Simulation summary

According to harmonic transition-state theory on RPBE//rev-vdW-DF2, the elementary step Co(CO)₃(NO)* + * → Co(CO)₃* + NO* on Co(0001) (remark: a ligand is bound by another atom than usual; it probably has a faster way to split) has a log10 of the forward rate constant in s⁻¹ at 200 °C of 12.2, a log10 of the forward rate constant in s⁻¹ at 300 °C of 12.4, a log10 of the forward rate constant in s⁻¹ at 400 °C of 12.6 and a log10 of the site-normalized backward rate constant in s⁻¹ at unit coverages, 300 °C of 8.7. At the rev-vdW-DF2//r2SCAN+rVV10 level, the reaction PH3(g) + H* → PH2* + H2(g) (exchange with a surface group; the two bonds swap partners) at a surface Ge atom next to Si on H-covered Si(001)-2×1 (2.36 nm² cell) (remark: not checked against measurements) shows an adsorption energy prior to reaction, negative for binding of -0.20 eV, an E_rxn (separated products vs. separated reactants) of -0.36 eV, an energy of the adsorbed products relative to the separated reactants, before desorption of -0.39 eV and a desorption energy E_des (gaseous product) of 0.03 eV. According to rev-vdW-DF2, Cu(CF3C(O)CC(CF3)O)(hfac) adsorbed on Al-terminated θ-CuAl2(001) (hfac: hexafluoroacetylacetonate) has a net QTAIM charge on the adsorbate of -5.34 e, a Δφ on adsorption at 1.83 nm² per adsorbate of 0.98 eV and a harmonic ν_max of the adsorbate of 3108 1/cm. At the rev-vdW-DF2//r2SCAN+rVV10 level, an inhibitor layer of (diethylamino)trimethylsilane (bound by SiMe3(NEt2) → SiC7H18N* + ½ H2) on bare Ru(0001) surface (1.57 nm² cell) (remark: r2SCAN+rVV10 missed its lab check on layers' densities and losses) shows a number of molecules per unit area at saturation (until sites run out or further molecules gain over 1.0 eV less than the first) of 1.9 molecules per nm². At the r2SCAN+rVV10 level, the removal of one surface atom as H2O(g) on surface-fluorinated wurtzite ZnO(0001) bearing 5.6 × 10¹⁴ bridging F/cm², after adsorption of 3.7 × 10¹⁴ HF molecules/cm² (1.08 nm² cell) (remark: not checked against measurements; a rebuilt layer, which a real surface needn't reach; an upper bound; the polar slab has an unscreened field) shows an E_removal (easiest site found, any ligands from the surface) of 2.25 eV. According to r2SCAN, Feᵢ in C40 moly disilicide (remark: may be far off, from a poor partition) has a Bader charge on Fe for defect charge state q = -1 of -2.25 e and a Bader charge on Fe for defect charge state q = -2 of -2.35 e. At the r2SCAN level, a Zn atom (bonded to 4 O at 1.89 to 2.04 Å) (the lower in coupling of 2 such) in amorphous 2:1:1 indium-gallium-zinc oxide (defect-free, quenched sample 7) (remark: such values missed their lab check; a learned potential made the glass) shows a zinc-67 quadrupolar coupling C_Q of -23.7 MHz and an EFG asymmetry parameter η of 0.47. At the PBEsol level, the band of the skeletal bend at CH bonded to two C and Hf (mixed with the skeletal bend at Hf bonded to five C and three N; bend of CH bonded to two C and Hf; the higher in wavenumber of 2 such; 2 modes per cell) at the reacting site after the step N-H* + HfCp(NMe2)3 → N-Hf(C5H5)(NMe2)2* + HNMe2 on β-Si₃N₄(0001) with surface densities of 6.0 nm⁻² for NH₂ and 6.0 nm⁻² for NH (1.5 nm² cell) (remark: not checked against measurements; the product may have lower forms) shows an infrared intensity I⊥ (per cell, field perpendicular to the surface plane) of 0.1 km/mol. At the r2SCAN+rVV10 level, the reaction [C5H13O2Si]* + Hf(OtBu)4 → OtBu* + [C5H13O2Si]Hf(OtBu)3* (Hf(OtBu)4 = tetrakis(tert-butoxo)hafnium) at a full inhibitor layer of trimethoxy(propyl)silane (bound by Si(nPr)(OMe)3 → SiC5H13O2* + CH2O* + ½ H2; 2.0 per nm²) on bare W(110) surface (1.48 nm² cell) (remark: not checked against measurements; from a constrained structure, not a true saddle) shows a ΔE‡ relative to the separated reactants of 4.46 eV and a ΔE‡ (from the adsorbed state) of 5.53 eV. According to PBEsol on HSE06 geometries, the V_{Si}–C_{Si} pair in Si (elemental silicon) (charge +1, spin 1/2, about C3v symmetry) (remark: sensitive to the k-mesh) has a spin population summed over all C atoms of 0.31 electrons and a spin population summed over all Si atoms of 0.69 electrons. According to r2SCAN+rVV10, Ni_4 cluster on low-cristobalite SiO₂(101) with 4.9 single silanol groups per square nanometre (lowest flat-lying form) (remark: the flat form isn't level) has a shortest Ni-Ni bond length in the cluster of 2.17 Å, a min. distance to a surface oxygen atom of 2.03 Å, a Bader net charge on the supported cluster (positive = electron-deficient) of 0.11 e, a ms of the cluster (Hirshfeld, net) of 4.0 Bohr magnetons and an adhesion energy relative to the free cluster frozen in its supported geometry (positive = bound) of 2.09 eV. At the ωB97M(2)//PBE0-D3(BJ) level, the gas-phase reaction GaCl2(NHiPr) → GaHCl2 + HN=CMe2 (remark: not checked against measurements) shows a ΔH^‡(298 K), single step of 148.0 kJ mol⁻¹. At the ωB97M-V/C-PCM//B3LYP-D4 level, the solution-phase reaction CH₃C(O)OOH + SiHF(SiH₃)₂ → CH₃COOH + SiF(OH)(SiH₃)₂ (solvent: water) (undissociated molecules at 1 mol/L in pure water, no explicit solvent) (remark: checked against only a few measurements) shows a Gibbs free energy change for the reaction at 25 °C of -431.6 kJ mol⁻¹. According to transition-state theory on HSE06-D3(BJ)//r2SCAN+rVV10, the reaction O-H* + HfCp2Me2 → O-Hf(C5H5)2Me* + CH4 (HfCp2Me2 = bis(cyclopentadienyl)dimethylhafnium) on amorphous WO₃ surface bearing 4.1 OH groups per square nanometer, a model of the native oxide on W metal (1.46 nm² cell, gas at 10 Pa) (remark: r2SCAN+rVV10 missed its lab check on sticking probabilities; a lower path may exist; one patch of a glass that a learned potential made) has a decadic logarithm of the reverse reaction rate constant, k in s⁻¹, at 250 °C of -11.6 and a log10 of the reactive sticking coefficient at 250 °C of 0.0. According to CCSD(T)//ωB97X-D3(BJ), the reaction YCl₂(NCO)(g) + e⁻ → YCl(NCO)⁺(g) + Cl(g) + 2e⁻ (remark: not checked against measurements) has a thermochemical threshold at 0 K of 11.82 eV. According to RPBE//PBE0-D3(BJ), the gas-phase reaction HfI4 → HfI3 + I (remark: not checked against measurements) has an enthalpy of reaction at 298 K of 320.0 kJ mol⁻¹.